Simulation summary

According to PBEsol ΔSCF on r2SCAN+rVV10 geometries, a surface Co atom (bonded to H and 7 Si; 0.6 Å below the adsorbate-free surface's top heavy atom) beside reacted H2S (split into SH (on Co and Si) and H (on Co)) on clean CoSi2(111) with the surface stacking sequence Si/Co/Si (coverage 0.91 × 10¹⁴ cm⁻²) (remark: its lab check passed, but had no case like this; its calibration, in a metal, may not carry over; other products may be lower) has a Co 2p3/2 core-level binding energy (CLBE, Fermi-level reference, aligned to one measured peak) of 778.58 eV.